DFT results

Crystal & Space group & System & Functional & Remark & Result \\
\hline
amorphous form of InGaZnO$_4$ & - & O atom (bonded to 1 In, 1 Ga and 1 Zn; 3.83 Å from the defect) at an O vacancy (charge +2; the missing O was bonded to 2 Ga and 1 Zn; nearest metals Ga at 2.3 Å, Zn at 2.4 Å, Ga at 2.4 Å, Ga at 3.1 Å and In at 3.5 Å) & HSE06 on r²SCAN geometries & such values missed their lab check; a learned potential made the glass & ¹⁷O quadrupole coupling C_Q (eQV_zz/h) 5.51 MHz \\
gaseous SiCl2(NMe2)2⁺ & - & doublet, cation of: dichlorobis(dimethylamino)silane & ωB97X-D3(BJ) & - & centre-to-ligand Si–Cl distance 1.997 Å; centre-to-ligand Si–N distance 1.736 Å; θ(Cl–Si–Cl) 113 °; Cl–Si–N angle 111 °; θ(N–Si–N) 98 ° \\
hcp Ru(0001) / C49 ZrSi2(001) junction & - & listed from the bottom up, matched at 17:4 surface cells, strained by up to 1.9%, each crystal's close-packed rows turned from the last one's by 11° & LAK + Landauer transport & the same calculation in r2SCAN missed its lab check on sharp joins of pure metals; an idealized interface; may not be converged & RA 3.70 fΩ m²; 1 − T̄ for electrons incident from the lower Ru (T̄ = mean transmission probability) 89.0 %; mean electron reflection probability for incidence from the upper ZrSi$_2$ 48.8 %; ballistic Landauer conductance per unit area 0.1864 ×10¹⁵ S/m² \\
bare, unpassivated (100) TiN & - & C atom (in C2F3O2; bonded to 3 F and C) of reacted CF3COOH (split into C2F3O2 (on Ti) and H (on N)), coverage 0.86 per nm² & PBEsol ΔSCF on r²SCAN+rVV10 geometries & not checked against measurements; other products may be lower; a charge-transfer final state, so the main line may lie higher & E$_B$(C 1s) + Φ(adsorbate-free surface) − E$_B$(C 1s, C bonded to 3 F and C in CF$_3$COOH gas) -3.78 eV \\
third intermediate in the aqueous cleavage of the Si-N bond of Si(NH2)2(OH)-N(SiH3)2 (a cluster model of silicon nitride) by HF with H3O⁺ & - & 3 further explicit waters, etchant at 1 mol/L, its parts already together, associative path; at this point: adduct & ωB97M-V/SMD//B3LYP-D4 & - & Wiberg bond index of the Si–N bond to the leaving group 0.64; IAO charge on the central Si atom 1.80 e; IAO partial charge of the leaving nitrogen atom -1.33 e; Wiberg index of the Si–F bond just formed 0.50 \\
Ti at the Σ19 (116)[1$\bar{1}$0] symmetric tilt grain boundary in bcc Mo & - & one solute atom per 0.61 nm² & r2SCAN & only its sign was checked against measurements & change in Griffith work of interfacial separation per solute atom (Rice-Wang, negative if embrittling), solute kept at the site where cleavage finds it 0.14 eV; ΔW$_{sep}$ per unit area, no solute redistribution after cleavage 0.04 J/m² \\
CHNH adsorbed on Si-terminated Mo3Si(110) & - & - & rev-vdW-DF2 & - & closest C(ads)–Si(surf) contact 2.05 Å; closest C(ads)–Mo(surf) contact 2.13 Å; closest N(ads)–Si(surf) contact 1.91 Å; closest N(ads)–Mo(surf) contact 2.19 Å; C–H bond distance in the adsorbate 1.10 Å; C–N bond distance in the adsorbate 1.46 Å \\
diamond cubic elemental silicon & - & gold interstitial (Au$_{i}$), in the lowest form on its migration path & r2SCAN & this method missed its lab check & charge-state +1 relaxation volume, Fermi level pinned to the valence band edge 18.6 Å3; relaxation volume of the defect with charge +1, electron chemical potential at the CBM 15.8 Å3 \\
dissociation of adsorbed SiCl$_3$F into SiCl$_3$* and F* on Si-terminated NiSi$_2$(111) & - & - & RPBE//rev-vdW-DF2 & not checked against measurements & ΔE of reaction with adsorbates at infinite separation -0.64 eV \\
monoclinic hafnium(IV) oxide & P2$_1$/c & pair made of nitrogen replacing oxygen and carbon replacing oxygen (N$_{O}$–C$_{O}$), charge +2, at a 3-fold site of O, C1 symmetry & RPBE at r²SCAN's lattice & - & d(C–N) at the defect 1.249 Å \\
IrF dissociation step (IrF(a) → Ir(a) + F(a)) on Ir(111) with an existing iodine adlayer of 2.9 atoms/nm² & - & 1.03 nm² cell & harmonic transition-state theory on RPBE//rev-vdW-DF2 & - & 200 °C forward rate constant, log10(k/s⁻¹) -1.9; 300 °C forward rate constant, log10(k/s⁻¹) 0.6; 400 °C forward rate constant, log10(k/s⁻¹) 2.4; log₁₀(k_−1/s⁻¹), reverse step, per site with θ = 1 for each reacting adsorbate, T = 300 °C 8.6 \\
a-InGaZnO (In:Ga:Zn = 1:3:2) & - & O atom (neighbours Ga at 1.92 Å (which has 4 O), Ga at 1.92 Å (3 O), Zn at 2.00 Å (4 O), Zn at 2.03 Å (5 O); 2.89 Å from the defect) at an O vacancy (charge +1; the missing O was bonded to 1 In, 1 Ga and 1 Zn; nearest metals Zn at 1.7 Å, Ga at 1.9 Å, In at 2.6 Å, Ga at 3.0 Å and Ga at 3.0 Å) & r2SCAN & a learned potential made the glass; this form is never the stable one in HSE06 & spin-up minus spin-down s-electron count in the atomic PAW sphere 0.005 electrons; p-orbital spin population in the atom's PAW sphere 0.049 electrons \\
4H-carborundum & - & pair made of a carbon vacancy and boron replacing silicon (V$_{C}$–B$_{Si}$), 4H polytype, charge +1, on the C site with 4 Si at 1.88 to 1.90 Å and the Si site with 4 C at 1.89 to 1.90 Å, atom: C with 1 B at 1.64 Å and 3 Si at 1.91 to 1.92 Å, 1.6 Å from the defect & r²SCAN ΔSCF & such values missed their lab check & C 1s XPS chemical shift vs. the equivalent site in the defect-free crystal 0.49 eV; C 1s BE shift referenced to the mean over C sites in the pristine host 0.52 eV; C 1s BE shift due to initial-state effects, relative to the same lattice site in the pristine bulk 0.52 eV; final-state contribution to the C 1s core-level shift relative to the same site in the perfect crystal -0.03 eV \\
Os & P63/mmc & free-standing 0.73 nm diameter [0001] nanowire, 13 atoms per repeat & RPBE on rescaled r²SCAN geometries & functionals differ widely on its moments & N(E$_F$) 1.82 states/(eV atom) \\
(0001)-oriented Ru with a (2×2) superstructure of hcp-bound O (one O per four surface Ru atoms) & - & inhibitor layer of (dimethylamino)trimethylsilane (bound by SiMe3(NMe2) → SiC3H9* + C2H6N*), 1.76 nm² cell & rev-vdW-DF2//r²SCAN+rVV10 & r2SCAN+rVV10 missed its lab check on layers' densities and losses & full-layer coverage, until sites run out or further molecules gain over 0.7 eV less than the first 1.1 molecules per nm² \\
pair of neutral Ar and Se atoms in vacuum & - & lowest electronic state found, head-on collision, by centre-of-mass energy & scalar-relativistic MP2 & not checked against measurements & apsis of the collision at 1000 eV 0.528 Å \\
α-cristobalite SiO$_2$(101) at a single-silanol coverage of 4.9 groups/nm² & - & etch step (*O)3HfF + H2O(g) → (*O)2HfF(OH)···*OH (H2O adding across the Hf-O back bond; Hf in place of the reacting Si atom), 1.63 nm² cell & RPBE//r²SCAN+rVV10 & r2SCAN+rVV10 missed its lab check on barriers & reaction barrier measured from the adsorbed initial state 0.82 eV; transition-state energy relative to the separated reactants 0.30 eV; reverse barrier 0.11 eV \\
the reaction CH2CC* → CHCC* + H* on Cu(111) & - & - & r²SCAN+rVV10//rev-vdW-DF2 & the same calculation in rev-vdW-DF2 missed its lab check & energy barrier for the surface reaction from the adsorbed initial state 1.43 eV \\
charge-compensated La-doped tetragonal ZrO$_2$ (P42/nmc) with La on 12.5% of cation sites and vacancies on 3.12% of O sites & - & clamped to the polar phase's (001) plane at -2% biaxial strain, in its own lowest orientation, one quasi-random Zr28La4O62 cell & r2SCAN & not checked against measurements; the tetragonal cell is distorted, and is tetragonal only on average & minimum pseudocubic lattice parameter 5.047 Å; intermediate axis length of the pseudocubic unit cell 5.190 Å; longest pseudocubic lattice parameter 5.294 Å \\
gas-phase dissociative ionization e⁻ + BMe2(OSiMe3) → BMe(OSiMe3)⁺ + CH3 + 2 e⁻ & - & - & r²SCAN-D4//ωB97X-D3(BJ) & not checked against measurements & thermochemical reaction threshold ΔE(0 K) 9.17 eV \\
clean TiSi$_2$(001) with the C54 structure & - & reaction Ru(tmm)(CO)3 → Ru(tmm)(CO)2* + CO* (Ru(tmm)(CO)3 = tricarbonyl(trimethylenemethane)ruthenium) at a full inhibitor layer of trimethoxy(propyl)silane (bound by Si(nPr)(OMe)3 → SiC5H13O2* + CH3O*; 1.3 per nm²), 1.57 nm² cell, gas at 10 Pa & transition-state theory on rev-vdW-DF2//r²SCAN+rVV10 & not checked against measurements; from a constrained structure, not a true saddle; the inhibitors move aside, over an unknown barrier; the product can fall back, so it assumes a further step that takes 1 s; the slab has a lower form; the top may be a constrained point on the way into the layer; with estimated vibrations & log10 of the net turnover frequency in s⁻¹ at 150 °C, neglecting competing reactions -1.9; log10 of the net turnover frequency in s⁻¹ at 250 °C, neglecting competing reactions -4.5; log10 of the net turnover frequency in s⁻¹ at 350 °C, neglecting competing reactions -6.2 \\
gas-phase reaction GaMe2(OiPr) + HF → GaMe2F + iPrOH & - & - & r²SCAN-D4//PBE0-D3(BJ) & not checked against measurements & 298 K reaction enthalpy -39.0 kJ mol⁻¹ \\
freestanding ZrO$_2$ membrane with (111) faces and 2 cation layers, derived from the polar oIII polymorph (Pca2_1) & - & polar axis c, with 4 H2O taken up on each face per 46 Å² cell & r²SCAN+rVV10 & not checked against measurements & ⟨d(M–OH)⟩ for μ_2-OH on the P+ face 2.21 Å; mean q$_{Bader}$ of OH bound to 2 cations (P+ surface) -0.71 e; ⟨d(M–OH)⟩ for μ_3-OH on the P+ face 2.32 Å; mean q$_{Bader}$ of OH bound to 3 cations (P+ surface) -0.71 e; mean M–(μ_1-H$_2$O) distance on the P+ side 2.41 Å; ⟨q$_{Bader}$⟩ for H$_2$O coordinated by 1 cation on the positive polar face -0.02 e \\
H$_3$PO$_4$-mediated In–N bond scission in the InN model cluster In(OH)$_2$(H$_2$O)-NH$_2$ in water & - & 3 further explicit waters, etchant at 1 mol/L, a path on which the metal first binds the new group & LC-ωPBE-D3(BJ)/SMD//B3LYP-D4 & this method missed its lab check; the change with temperature is unreliable; the metal has fewer neighbors than in many solids, so may react far more easily than its film; the metal may hold too few waters; ωB97M-V's barriers on metals are below measured ones & log10 of the pseudo-first-order Eyring rate constant per bond in s⁻¹ at 80 °C and 1 mol/L etchant 3.4; log10 of the pseudo-first-order Eyring rate constant per bond in s⁻¹ at 160 °C and 1 mol/L etchant 5.1 \\
H_i in a-In-Ga-Zn-O (In:Ga:Zn = 1:1:4) & - & mean over samples, Fermi level at the conduction band minimum, against ½H2 & HSE06 (relaxed in HSE06) & a learned potential made the glass; the activation energy is too high, to judge by measurements & E$_f$ + E$_m$ (lowest formation energy, long-range migration barrier), q = +1 0.32 eV \\
the gas-phase dissociative electron attachment e⁻ + Ir(C4H6) → Ir⁻ + 1,3-C4H6 & - & ligand: butadiene & PBE0-D3(BJ)//ωB97X-D3(BJ) & not checked against measurements & thermochemical reaction threshold ΔE(0 K) 0.85 eV \\
gas-phase dissociative electron attachment e⁻ + GaEt2Cl → GaEt2 + Cl⁻ & - & - & B2GP-PLYP-D3(BJ)//ωB97X-D3(BJ) & not checked against measurements & thermochemical reaction threshold ΔE(0 K) 1.20 eV \\
β-Si$_3$N$_4$(0001) covered with NH$_2$ (6.0 nm⁻²) and NH (6.0 nm⁻²) & - & band of the wag of NH2 bonded to two Si (one mode per cell) at the reacting site after the step N-MoF5* + NH3 → N-MoF4(NH2)* + HF (earlier: MoF6 binds at N-H and loses F as HF; one surface proton had also moved), 1.5 nm² cell & rev-vdW-DF2 & such values missed their lab check in r2SCAN+rVV10; the product may have lower forms & harm. freq. 1207 cm^-1 \\
W & Im-3m & jump of one solute Cr atom into a neighboring W vacancy, 2.74 Å jump with fractional vector 0.5, 0.5, 0.5 & RPBE + a wind-force scattering model & the same calculation in r2SCAN missed its lab check; the functionals differ widely; its sign is often wrong in transition metals & electron-wind coefficient K = Z*$_{wind}$ ρ for current along the jump (negative for a push along the electron flow) -213 μΩ cm \\
polar o-ZrO$_2$ with 3.12% of the cations replaced by Ti & - & stress-free, one quasi-random Zr31TiO64 cell, uniform polarization reversal through the tetragonal structure & r2SCAN & the same calculation in r2SCAN+rVV10 missed its lab check; real films switch at far lower fields & intrinsic switching field from the maximum slope of the energy path, forward 9.6 MV/cm; intrinsic coercive field for backward switching, from the steepest slope of the energy path 9.5 MV/cm \\
wurtzite gallium mononitride & P6$_3$mc & gold interstitial (Au$_{i}$) & r²SCAN with HSE06 band edges & a lower state may be missing; such peaks were too low in GaN & luminescence band maximum for radiative capture of a hole by the defect with charge 0 1.71 eV \\
AlN(10$\bar{1}$0) fully covered with Al–NH$_2$ and N–H groups (one adsorbate per top-layer Al or N) & - & band of the symmetric N-H stretch of weakly hydrogen-bonded NH2 bonded to Al (3 modes per cell) at the reacting site before the step N-H* + Hf(NEtMe)4 → N-Hf(NEtMe)3* + HNEtMe, 0.9 nm² cell & r²SCAN+rVV10 & - & lowest harmonic frequency in the band 3446 cm^-1; harmonic vibrational frequency of the band's highest mode 3457 cm^-1 \\